DFT results

Calculations on W_Cu at the (211) twin boundary in θ-CuAl2 (segregation site: most compressed Cu, boundary area per solute atom = 0.74 nm²) with r2SCAN (remark: not checked against measurements) yield a segregation energy from a substitutional site in bulk CuAl2 (negative if bound) of 0.02 eV.